RuAl12 (Im-3), (001) surface, 7.5 Å film / r2SCAN+rVV10 / DOS within ~0.2 eV of E_F 0.378 states/eV per atom
ZrCu2Si2 (I4/mmm), (100) surface, 5.6 Å film / r2SCAN+SOC (remark: doubtful) / DOS within ~0.2 eV of E_F 0.330 states/eV per atom
MnSi2 (#139) / LDA (VWN) / DOS within ~0.2 eV of E_F 0.355 states/eV per atom / mean Fermi speed 3.766 10⁵ m/s / degree of spin polarisation around E_F 53.81 % / max. atomic spin moment m_s 0.940 μB
Mg2FeGa3 (P63/mmc), (10-10) surface, 13.5 Å film / DFT-HSE06 / DOS within ~0.2 eV of E_F 0.207 states/eV per atom / max. atomic spin moment m_s 2.873 μB
MgZrNi2, film with its surfaces parallel to the (110) planes, thickness ≈ 9 Å, In substituted for the outermost Mg / DFT-r2SCAN / DOS within ~0.2 eV of E_F 0.619 states/eV per atom
Mg2Pd3Zn4 (#12) / DFT-HSE06 / DOS within ~0.2 eV of E_F 0.225 states/eV per atom
Sc3PdNi2 (#123) / rMS-RPBEl / DOS within ~0.2 eV of E_F 0.598 states/eV per atom
Zr3NbN3 (#63), (1 1 0) surface plane, film thickness 12.6 Å / WC / DOS within ~0.2 eV of E_F 0.706 states/eV per atom
Sc6ZnTe2 (P-62m) / r2SCAN+SOC / DOS within ~0.2 eV of E_F 1.062 states/eV per atom
NbNiGe (#62), (0 1 0) surface plane, film thickness 5.6 Å / SG4 / DOS within ~0.2 eV of E_F 0.810 states/eV per atom
BaRhZn2 (#160), (11-20) surface plane, film thickness 6.5 Å / SG4 / DOS within ~0.2 eV of E_F 0.461 states/eV per atom
HfCuGe2 (P4/nmm) / r2SCAN+SOC / DOS within ~0.2 eV of E_F 0.367 states/eV per atom
Si5C3 (P3m1), (11-20) surface, 4.8 Å film / DFT-PBEsol / DOS within ~0.2 eV of E_F 0.150 states/eV per atom
YPt5Al2 (#139), (1 0 0) surface plane, film thickness 4.1 Å / DFT-HSE06 (remark: doubtful) / DOS within ~0.2 eV of E_F 0.422 states/eV per atom
Ti2Ge, (10-10) film, about 12 Å thick, with Ni for the outermost Ti / DFT-r2SCAN / DOS within ~0.2 eV of E_F 0.902 states/eV per atom
TaNiGe (#62), (1 0 0) surface plane, film thickness 6.2 Å / DFT-r2SCAN / DOS within ~0.2 eV of E_F 0.976 states/eV per atom
AsP (#156) / DFT-r2SCAN / DOS within ~0.2 eV of E_F 0.120 states/eV per atom
Mg2HfPt3 (#164), (10-10) surface plane, film thickness 11.8 Å / r2SCAN+D3(BJ)-ATM / DOS within ~0.2 eV of E_F 0.464 states/eV per atom
La2Pt2SbP (P3m1) / optB88-vdW / DOS within ~0.2 eV of E_F 0.419 states/eV per atom
SrMgAgZn (#160), (11-20) surface plane, film thickness 7.0 Å / BEEF-vdW / DOS within ~0.2 eV of E_F 0.548 states/eV per atom
Pt2ZnSi2 (C2/m) / DFT-HSE06 / DOS within ~0.2 eV of E_F 0.217 states/eV per atom
RhPt3In, film with its surfaces parallel to the (001) planes, ~8 Å thick ({110} of the parent tetragonal lattice), outermost In replaced by Ga / DFT-PBEsol / DOS within ~0.2 eV of E_F 1.140 states/eV per atom
Co2C (Pnnm) / DFT-PBEsol / DOS within ~0.2 eV of E_F 0.947 states/eV per atom
Sc3RhGa2 (#123), (1 1 0) surface plane, film thickness 7.0 Å / DFT-r2SCAN / DOS within ~0.2 eV of E_F 0.875 states/eV per atom
HfAu2Al (#194), (10-10) surface plane, film thickness 7.6 Å / DFT-r2SCAN (remark: doubtful) / DOS within ~0.2 eV of E_F 0.523 states/eV per atom
CaMgLa2 (P4mm) / DFT (LDA) / DOS within ~0.2 eV of E_F 1.159 states/eV per atom / mean Fermi speed 2.972 10⁵ m/s
ThSe, (110) film, about 10 Å thick / DFT-r2SCAN / DOS within ~0.2 eV of E_F 1.128 states/eV per atom
MoRh2 (#62), (0 0 1) surface plane, film thickness 16.4 Å / r2SCAN+SOC / DOS within ~0.2 eV of E_F 0.673 states/eV per atom
WTiSi2 (#31), (1 0 0) surface plane, film thickness 4.0 Å / DFT-PBEsol / DOS within ~0.2 eV of E_F 0.889 states/eV per atom
RhCo2NiAl4 (R-3m) / DFT-PBEsol / DOS within ~0.2 eV of E_F 0.495 states/eV per atom / degree of spin polarisation around E_F 14.37 % / max. atomic spin moment m_s 0.441 μB
VPd5 (#65), (1 0 0) surface plane, film thickness 7.7 Å / DFT (LDA) / DOS within ~0.2 eV of E_F 1.196 states/eV per atom / degree of spin polarisation around E_F 41.72 % / max. atomic spin moment m_s 1.448 μB
Y4Ag3Zn (#123), (1 1 0) surface plane, film thickness 7.5 Å / DFT-r2SCAN (remark: doubtful) / DOS within ~0.2 eV of E_F 0.869 states/eV per atom